{"formula": "ordered Sn₀.₇₅Ge₀.₂₅Se", "sg": "Pm, monoclinic", "xc": "GW (G0W0 from PBE)", "calculated minimum direct energy gap [eV]": 1.237}
{"formula": "InScAl2Se6", "sg": "Cm", "xc": "MACE-MPA-0+D3(BJ) (machine-learned potential)", "remark": "without LO-TO splitting", "top zone-centre optical mode [cm^-1]": 354}
{"formula": "Ag₂TaNbO₆", "sg": "R3, rhombohedral", "case": "ε_biax = +1.5% in the (0001) plane", "xc": "MACE-MPA-0 (machine-learned potential)", "cell volume per atom [Å³ per atom]": 12.9}
{"formula": "Cs₂CuBiI₆", "sg": "P4/mmm, tetragonal", "xc": "PBEsol", "a-axis length [Å]": 5.985, "cell length c [Å]": 11.49, "D_calc [g cm⁻³]": 5.245, "average nearest-neighbor distance [Å]": 3.076}